Computed values

Within HSE06 ΔSCF on r²SCAN+rVV10 geometries, an F atom (bonded to C) of gaseous fluoromethane (CH3F) (isolated molecule) is found to have an EB(F 1s) (E_vac = 0, calibrated to one experimental line) of 692.82 eV and a chemical shift ΔEb of the fluorine 1s binding energy relative to fluorine bonded to hydrogen in HF vapour of -1.49 eV.

antipolar orthorhombic (Pbca) Hf0.5Zr0.5O2 with Ge on 6.25% of the cation sites and uncompensated vacancies on 3.12% of the O sites (stress-free, one quasi-random Hf15Zr15Ge2O62 cell) was studied in r²SCAN (remark: not checked against measurements), where its pseudocubic short-axis length equals 5.017 Å, its median of the three pseudocubic lattice parameters equals 5.103 Å and its longest pseudocubic lattice constant equals 5.265 Å.

Within r²SCAN+rVV10, a zero-bias MIM junction of FE Hf0.5Zr0.5O2(001) (Pca2_1) with Mo(110) on both sides (8 cation planes thick, ordered alloy, bcc Mo strained to fit the film, abrupt single-domain model, polarization counted from cubic fluorite, with 1/2 O removed and 1/2 F added for each outermost cation at its top interface, polarized away from the top interface, at the interface that the polarization points away from) (remark: not checked against measurements) is found to have a maximum height of the film's O atoms above its outermost cation plane of 1.35 Å.

A Ta atom (bonded to 5 Cl, and to O of the surface) of intact adsorbed TaCl5 on pristine am-InGaZnO4 surface (coverage 0.86 per nm²) was studied in r²SCAN on r²SCAN+rVV10 geometries (remark: one small patch, and a learned potential made the glass; partly dissociated, with a bond stretched by over 18%; a bond of the surface opens; less sure, as electrons probably drifted into a level that the hole pulls down), where its Bader charge of Ta with the core hole (hole charge included) equals 2.33 e and its increase in the adsorbate's Bader electron population with the core hole (an overestimate of the charge transfer) equals 0.39.

CH3_ads on tungsten (110) was studied in RPBE//rev-vdW-DF2 (remark: the same calculation in rev-vdW-DF2 missed its lab check), where its adsorption energy ΔE_ads (exothermic negative) equals -2.09 eV and its formation energy referenced to gas-phase CH4 and H2 equals 0.28 eV.

the electron-induced dipolar dissociation of gaseous NbF4(NCO) into F⁻ and NbF3(NCO)⁺ was studied in PBE0-D3(BJ)//ωB97X-D3(BJ) (remark: not checked against measurements), where its thermodynamic threshold (T = 0 K) equals 9.55 eV.

Be/W co-substituted rutile TiO2 (1 Be and 1 W per 8 f.u., each replacing one Ti) (lowest arrangement found, stress-free, space group P1) was studied in r²SCAN+rVV10 (remark: not checked against measurements; the rutile cell is partly reconstructed), where its effective coordination number (ECoN) of W equals 5.4, its Δr_max(W) from the ideal site equals 0.17 Å, its average distance from Be to its bonded neighbors equals 1.636 Å, its minimum Be bond distance d_min equals 1.570 Å, its effective coordination number (ECoN) of Be equals 3.7 and its Δr_max(Be) from the ideal site equals 1.52 Å.

The reaction OctPO3H2 → C8H18O3P* + H* (by O-H scission; OctPO3H2 = octylphosphonic acid) on clean Cu(111) (1.48 nm² cell, gas at 10 Pa) was studied in transition-state theory on optB88-vdW//r²SCAN+rVV10 (remark: r2SCAN+rVV10 missed its lab check on sticking probabilities; assumes that the H is carried off; crowded by its periodic images), where its log10(net TOF / s⁻¹) at 150 °C, without competing reactions equals 4.3, its log10(net TOF / s⁻¹) at 250 °C, without competing reactions equals 4.2, its log10(net TOF / s⁻¹) at 350 °C, without competing reactions equals 4.2 and its log10(net TOF / s⁻¹) at 450 °C, without competing reactions equals 4.1.

An In atom (neighbours O at 2.07, 2.11, 2.16 and 2.21 Å; H at 1.80 Å; nearest metal Ga at 3.03 Å; 1.6 Å from the defect) at an O vacancy holding two H (charge +2; as one H on metal and a hydroxyl; the missing O was bonded to 2 In, 1 Ga and 1 Zn; nearest metals In at 1.6 Å, Ga at 2.4 Å, In at 2.5 Å, Zn at 2.8 Å and In at 3.7 Å) in amorphous InGaZnO_x (In/Ga/Zn molar ratio 4/1/1) was studied in LAK ΔSCF on r²SCAN geometries (remark: not checked against measurements; a learned potential made the glass; without the cell's charged background, about 0.2 eV higher per unit of positive charge), where its indium 3d core-level binding energy minus its mean value in the film without defects equals 0.05 eV.

Within HSE06 on r²SCAN geometries, an O atom (bonded to 1 In and 2 Ga at 1.81 to 2.30 Å) in amorphous In-Ga oxide (In:Ga = 1:1) (defect-free, quenched sample 2) (remark: such values missed their lab check; a learned potential made the glass) is found to have a ¹⁷O quadrupole coupling constant (C_Q) of 6.39 MHz.

A C atom (bonded to 2 N and C) of gaseous N,N'-diisopropylacetamidine (HiPr-amd) (isolated molecule) was studied in r²SCAN+rVV10, where its minimum bond distance r_min(C–N) equals 1.28 Å, its maximum bond distance r_max(C–N) equals 1.37 Å and its interatomic distance between bonded C atoms equals 1.51 Å.

Within rev-vdW-DF2, CCCCC on Ni-terminated δ-Ni2Si(100), axes b < a < c is found to have a q_ads (Bader) of -2.09 e, a ΔΦ_ads at an area of 1.05 nm² per adsorbate of 0.15 eV and an upper end of the adsorbate's harmonic vibrational spectrum of 1778 1/cm.

Si-terminated TiSi(210) (lattice constants b < c < a) with adsorbed TiCl4 was studied in r²SCAN+rVV10//rev-vdW-DF2 (remark: the same calculation in rev-vdW-DF2 missed its lab check), where its adsorption energy ΔE_ads (exothermic negative) equals -2.46 eV and its formation energy with Ti(s), HCl(g) and H2(g) as reference states equals -7.50 eV.

ferroelectric orthorhombic (Pca2_1) Hf0.5Zr0.5O2(001) sandwiched between CoAl(110) electrodes under short-circuit conditions (8 cation planes thick, ordered alloy, CsCl-type CoAl strained to fit the film, abrupt single-domain model, polarization counted from cubic fluorite) was studied in r²SCAN+rVV10 (remark: the same calculation in HSE06 missed its lab check; the electrode is strained by up to 6.9%; sensitive to spin), where its electron Schottky barrier height with polarization pointing away from the interface equals 1.39 eV, its electron injection barrier at the electrode to which the polarization points equals 2.23 eV, its hole barrier Φh at the interface with negative bound polarization charge equals 3.25 eV and its p-type Schottky barrier with polarisation pointing towards the interface equals 2.40 eV.

the dissociation of gaseous C2F5CH2OH into CF3CF2CH2 and OH (parent molecule: 2,2,3,3,3-pentafluoro-1-propanol) was studied in B2GP-PLYP-D3(BJ)//ωB97X-D3(BJ) (remark: not checked against measurements), where its bond dissociation energy (BDE) at 0 K equals 3.88 eV.

Within transition-state theory on optB88-vdW//r²SCAN+rVV10, the reaction [C7H5O]* + HfCp(NMe2)3 → NMe2* + [C7H5O]Hf(C5H5)(NMe2)2* (HfCp(NMe2)3 = (cyclopentadienyl)tris(dimethylamido)hafnium) at a full inhibitor layer of benzaldehyde (bound by benzaldehyde → C7H5O* + ½ H2; 2.5 per nm²) on clean Ru(0001) (1.57 nm² cell, gas at 10 Pa) (remark: not checked against measurements; a higher saddle may lie on the way; a surface atom is drawn up, over an unknown barrier; from a constrained structure, not a true saddle; with estimated vibrations) is found to have a lg(k/s⁻¹) for the reaction starting from the adsorbed state, 250 °C of -8.9.

Within ωB97X-D3(BJ), the gas-phase reaction Hf(MeCp)2(CH3)2 + cyclo[OSiH2OSiH2OSiH2] → Hf(OSiH2OSiH2OSiH2CH3)(MeCp)2(CH3) (second reactant: a molecular model of a siloxane ring of three Si; surface modeled: silica) is found to have a S(products) − S(reactants) at 298 K and 1 bar of -157.5 J/(mol K) and a ZPE contribution to the enthalpy of reaction of 4.1 kJ mol⁻¹.

Within PBEsol, TiSi2 (Fddd) (C54 structure, axes b < a < c, in shear on (011) along [0-11], other stresses relaxed) (remark: the same calculation in r2SCAN missed its lab check) is found to have a τ_ideal (true shear stress, first peak) of 20.5 GPa.

[TaF4(OH)(H2O)] dissolved in water (octahedral, singlet) was studied in B3LYP-D4/C-PCM with 12 explicit outer waters, where its average tantalum–fluorine bond length equals 1.945 Å, its average Ta–O(hydroxide) bond length equals 1.846 Å, its mean Ta–O(H2O) bond length equals 2.149 Å, its number of solute–H···OH₂ hydrogen bonds to the outer waters equals 3 and its number of hydrogen bonds accepted from outer-sphere water molecules equals 3.

Within r²SCAN+rVV10, Ru(EtCp)2 adsorbed on Mo(110), with half a layer of O in threefold hollows (2×1) (coverage 0.89 per nm², intact) is found to have an adsorption-induced deformation energy of the surface of 0.06 eV, an adsorbate strain energy (distortion/interaction analysis) of 0.10 eV, a ΔE_int of the deformed adsorbate and slab of -1.23 eV and a non-local van der Waals contribution to the adsorption energy of -0.83 eV.

Within RPBE//rev-vdW-DF2, the reaction H2* → 2 H* on Al-terminated RuAl(100) precovered with 14.9 F per nm² (1.07 nm² cell) (remark: not checked against measurements; the surface itself rearranges) is found to have a reaction energy for separately adsorbed reactants and products of -0.42 eV.

Within optB88-vdW//rev-vdW-DF2, the TiNI3* + H* → TiNI2* + HI* step on the (100) surface of TiN with mixed N/Ti termination (remark: this method puts whole depositions too far uphill) is found to have a reaction energy for separately adsorbed reactants and products of 1.43 eV.

Within ωB97M-V//r²SCAN+rVV10, the reaction C2H3O2* + NH3 → AcOH + NH2* at a full inhibitor layer of acetic acid (bound by AcOH + OH* → C2H3O2* + H2O; 3.4 per nm²) on amorphous SiO2 with 4.1 OH per nm² (1.45 nm² cell) (remark: r2SCAN+rVV10 missed its lab check on layers' densities and losses; one patch of a glass that a learned potential made; the slab has a lower form) is found to have an energy change of reaction from isolated reactants to adsorbed products of -0.12 eV, a reaction energy to the fully separated products, referenced to the separated reactants of 0.52 eV and a desorption energy of the gaseous by-product of 0.63 eV.

SiN on the mixed nickel/silicon-terminated NiSi (111) surface was studied in rev-vdW-DF2, where its q_ads (Bader) equals -1.41 e, its ΔΦ_ads at an area of 1.16 nm² per adsorbate equals -0.11 eV and its upper end of the adsorbate's harmonic vibrational spectrum equals 672 1/cm.